r2SCAN+rVV10 run on LiAlI4 (I-4, tetragonal) finished: ratio of bulk to shear moduli (K/G) = 1.83, speed of sound (longitudinal) = 2.09 km s⁻¹, transverse elastic wave velocity v_t = 1.17 km s⁻¹, average sound velocity = 1.31 km s⁻¹, Θ_D = 115 K, lower limit of lattice thermal conductivity = 0.22 W/(m·K)
r²SCAN run on Mg6Al7 (R-3m) finished: bulk modulus = 61 GPa
r²SCAN run on Mg3ZrTi2N6 (C2/m, monoclinic) finished: stiffness matrix element C44 = 116 GPa, stiffness matrix element C55 = 121 GPa, stiffness matrix element C66 = 182 GPa, stiffness matrix element C15 = 21.6 GPa, stiffness matrix element C25 = -25.6 GPa, stiffness matrix element C35 = -1.5 GPa
r²SCAN run on Y8AgGe5 (I-4, tetragonal) finished: zz component of the Ag electric-field-gradient tensor in its principal axis system = -15.5 ×10²¹ V/m², EFG asymmetry parameter η at the Ag site = 0.00
r²SCAN run on LaAg2 (Cmcm, orthorhombic) finished: first-neighbor distance r(Ag–Ag) = 2.96 angstrom, first-neighbor distance r(La–Ag) = 3.17 angstrom
r2SCAN+rVV10 run on AlSe (P-6m2, hexagonal) finished: energy spacing of the two uppermost valence bands = 0.90 eV
r2SCAN+rVV10 run on LaCuTeS (R-3m, rhombohedral) finished: calculated direct gap E_g,dir with spin-orbit coupling included = 0.84 eV
r²SCAN run on CaNiCu (Imma, orthorhombic) finished: bandwidth of hyperbolic dispersion = 0.00 eV, average imaginary part of the interband relative permittivity (800–2500 nm) = 49
HSE run on Bi3Mn2Sb3O14 (R-3m, rhombohedral) finished: calculated minimum direct band gap = 2.87 eV, calculated SOC-corrected band gap = 2.29 eV
r²SCAN run on CaY3Se4 (Cmmm) finished: intraband plasma frequency = 4.80 eV, RMS Fermi velocity = 7.20 ×10⁵ m/s, λ × ρ_0 = 16.3 ×10⁻¹⁶ Ω m², minimum unscreened plasma frequency = 4.53 eV, ω_p,max = 5.17 eV, product of resistivity and electron mean free path along the most favourable axis = 14.3 ×10⁻¹⁶ Ω m²
r²SCAN run on Sc2Ag2Al (Cmmm, orthorhombic) finished: spectral reflectance R(λ) at 450 nm = 49 %, spectral reflectance R(λ) at 550 nm = 57 %, spectral reflectance R(λ) at 633 nm = 60 %, spectral reflectance R(λ) at 650 nm = 60 %
r²SCAN run on YPd2CuAl4 (R-3m) finished: bandwidth of hyperbolic dispersion = 0.00 eV, average imaginary part of the interband relative permittivity (800–2500 nm) = 30